{"compound": "Nb₂PdS₆", "space_group": "#12", "system": "single silicon impurity atom", "method": "r²SCAN+rVV10", "remark": "it replaces Pd", "solution energy at the solubility limit [eV]": 1.25, "solute misfit volume [Å³ per solute atom]": -2.1}